HSE run on Zn₃N₂ [Ia3̄] finished: net spin moment = 0.0 μB/atom
r2SCANh run on In₂BP₃O₁₂ [P6₃/m] finished: net spin moment = 0.0 μB/atom
r²SCAN run on CoHfYAs₂ [P6₃mc] finished: net spin moment = 0.0 μB/atom
HSE run on Ca14HgZnO16 [P4/mmm] finished: net spin moment = 0.0 μB/atom
r²SCAN run on CaLaN4 [P4/mmm] finished: net spin moment = 0.0 μB/atom
r²SCAN run on double perovskite CaSr₂TeO₆ finished: net spin moment = 0.0 μB/atom
r2SCAN+rVV10 run on Zn4TeS3 [Pmn21] finished: net spin moment = 0.0 μB/atom
r²SCAN run on In2GeS4 [C2/m] finished: net spin moment = 0.0 μB/atom
r²SCAN run on FeTaAs [Pnma] finished: net spin moment = 0.0 μB/atom
r2SCAN+rVV10 run on GaInAg₂S₄ [I4̄] finished: net spin moment = 0.0 μB/atom
HSE run on AlScCO [P6₃mc] finished: net spin moment = 0.0 μB/atom
r²SCAN run on Ga₃Dy [R3̄m] (remark: 4f moments left out) finished: net spin moment = 0.0 μB/atom
r²SCAN run on SrGa(BO3)F2 [P-62c] finished: net spin moment = 0.0 μB/atom
r²SCAN run on Th₃N₄ [R3̄m] finished: net spin moment = 0.0 μB/atom
r²SCAN run on Ti₄GeSi₇ [I2₁2₁2₁] finished: net spin moment = 0.0 μB/atom
r²SCAN run on TiPo [P6₃/mmc] finished: net spin moment = 0.0 μB/atom